Compound; Space group; Case; Method; Result; experimental value
SnV3; Cmcm, No. 63; no spin; r²SCAN; "density 7.36 g/cm³; cohesive energy 4.39 eV/atom; states at Fermi level 0.81 per eV per atom"; -
Sc2SbS; R-3m, No. 166; -; r²SCAN; "density 4.75 g/cm³; energy above competing phases 75 meV/atom; cohesive energy 4.94 eV/atom; states at Fermi level 0.47 per eV per atom"; -
IrFeO4; Cmmm, No. 65; -; r²SCAN; "density 8.24 g/cm³; energy above competing phases 1 meV/atom; cohesive energy 5.05 eV/atom"; -
Zn2Ge3O8; P63mc, No. 186; -; r²SCAN+U; "density 5.92 g/cm³; energy above competing phases 43 meV/atom"; Zn2Ge3O8 (ordered spinel, P4332): density 5.72 g/cm³ (X-ray density)